First-principles data

| formula | case | functional | remark | result |
|---|---|---|---|---|
| reaction Zr(CH3)(Cp)* → Zr(Cp)* + CH3* on Si-terminated ZrSi2(021) (axes c < a < b) | - | harmonic transition-state theory on optB88-vdW//rev-vdW-DF2 | the same calculation in rev-vdW-DF2 missed its lab check on barriers | log10 k_fwd (s⁻¹) at 200 °C 11.4; log10 k_fwd (s⁻¹) at 300 °C 11.6; log10 k_fwd (s⁻¹) at 400 °C 11.8; log10(k_rev/s⁻¹) at 300 °C, per site at unit coverages 1.8 |
| silicon (Si) | oxygen interstitial next to a carbon interstitial, charge +1, Cs symmetry, local vibrational mode: the 2nd highest of 4 | DFT (r2SCAN) | - | vibrational frequency in the harmonic approximation 802 cm-1; harmonic wavenumber for a supercell of 64 lattice sites with single-k-point sampling 797 cm-1; harmonic frequency with ¹³C substituted for ¹²C at the defect C atom 780 cm-1; ω_harm (²⁸Si → ³⁰Si at one Si 1.79 Å from defect C) 797 cm-1 |
| aqueous [Ru(CH3N5)2(OH)2(H2O)2]⁺ | octahedral, doublet, ligand bound by 2 ring N, protonated at ring N ×2; ligand, in any protonation state: 5-aminotetrazolate | B3LYP-D4/C-PCM with no outer waters | - | d(O–H) of the most positively charged hydrogen 0.972 Å; E_ZPE 551.4 kJ/mol; CN of Ru 6 |
| *MoF4 → *MoF3 + *F over Mo(321) | - | RPBE//rev-vdW-DF2 | - | ETS − EIS, with the adsorbed reactant as initial state 0.04 eV |
| adsorbed NH on silicon-terminated MoSi2(10-11) (hexagonal polymorph) | - | optB88-vdW//rev-vdW-DF2 | the same calculation in rev-vdW-DF2 missed its lab check | formation energy relative to NH3(g) and H2(g) -0.73 eV |
| additional O atom in a-Ta4N | in one cell, at the highest saddle of the easiest endless path, with nearby atoms Ta 2.02, Ta 2.05, Ta 2.08, Ta 2.09 Å away, without zero-point energy | DFT (r2SCAN) | not checked against measurements; a most stable site has a host atom moved to another place, and a lower one may have been missed; for H in metallic glasses such barriers are mostly above the measured ones; a learned potential made the glass | diffusion barrier 1.83 eV |
| surface reaction CH3NH2_ads → CH3NH_ads + H_ads on CoAl(110), Al/Co termination | - | rev-vdW-DF2 | this method missed its lab check | ETS − EIS, with the adsorbed reactant as initial state 0.91 eV; transition-state energy relative to the gas-phase reactant -0.20 eV |
| aqueous conversion of [PbCl(H2O)3]⁺ (distorted seesaw, singlet) to [PbCl(H2O)2]⁺ (trigonal pyramidal, singlet) | balanced by liquid water | LC-ωPBE-D3(BJ)/SMD//B3LYP-D4 with no outer waters | not checked against measurements | standard ΔG at 25 °C -4.2 kJ/mol |
| 4H-silicon carbide | silicon vacancies, 4H polytype, hexagonal (h) Si site, charge +2, no free-carrier scattering, 1e20 defects/cm³, 300 K, relaxation-time approximation | PBEsol (partly with r²SCAN force constants) + T-matrix and Boltzmann transport | the same calculation in r2SCAN missed its lab check on dopants that give free carriers; the defect's scattering is probably a little low; the change in the bonds probably reaches beyond the atoms calculated; from a small supercell, whose images affect the defect strongly; a lower structure may have been missed; this charge state may not be the stable one; sensitive to a small gap between the defect's levels | frequency below which phonons contribute 50% of κL 2.3 THz; phonon mean free path (MFP) at which cumulative κ reaches 50% of the total 1500 nm |
| amorphous Al2O3 surface with an OH density of 7.2 nm⁻² | reaction SiMe3Cl → SiMe3* + Cl* (SiMe3Cl = chlorotrimethylsilane), 1.11 nm² cell, gas at 10 Pa | transition-state theory on HSE06-D3(BJ)//r²SCAN+rVV10 | r2SCAN+rVV10 missed its lab check on sticking probabilities; one patch of a glass that a learned potential made; the product can fall back, so it assumes a further step that takes 1 s; the slab has a lower form; with estimated vibrations | log10(r_net / s⁻¹) per site at 150 °C, competing reactions neglected -9.0; log10(r_net / s⁻¹) per site at 250 °C, competing reactions neglected -10.0; log10(r_net / s⁻¹) per site at 350 °C, competing reactions neglected -10.7; log10(r_net / s⁻¹) per site at 450 °C, competing reactions neglected -11.2 |
| amorphous In-Ga-Zn oxide (In:Ga:Zn = 1:3:6) | O atom (of a hydroxyl; neighbours Zn at 1.92 Å (which has 3 O), Zn at 2.04 Å (5 O); H at 0.990 Å; 0.99 Å from the defect) at an O vacancy holding two H (charge +2; as one H on metal and a hydroxyl; the missing O was bonded to 1 In, 1 Ga and 2 Zn; nearest metals Ga at 1.9 Å, Zn at 2.0 Å, Zn at 2.2 Å, In at 3.1 Å and Ga at 3.5 Å) | HSE06 on r²SCAN geometries | such values missed their lab check; a learned potential made the glass; the sign means little, as η is near 1 | oxygen-17 quadrupolar coupling C_Q -4.42 MHz; electric field gradient asymmetry parameter 0.90 |
| amorphous HfO2 with 6.7 OH per nm² | reaction C6H13S* + H* → HexSH at a full inhibitor layer of hexanethiol (bound by HexSH + OH* → C6H13S* + H2O; 4.2 per nm²), 1.19 nm² cell | transition-state theory on ωB97M-V//r²SCAN+rVV10 | r2SCAN+rVV10 missed its lab check on layers' densities and losses; one patch of a glass that a learned potential made; the loss may only thin the layer | log10(r_net / s⁻¹) per site at 150 °C, competing reactions neglected 3.4; log10(r_net / s⁻¹) per site at 250 °C, competing reactions neglected 6.4; log10(r_net / s⁻¹) per site at 350 °C, competing reactions neglected 8.3; log10(r_net / s⁻¹) per site at 450 °C, competing reactions neglected 9.5 |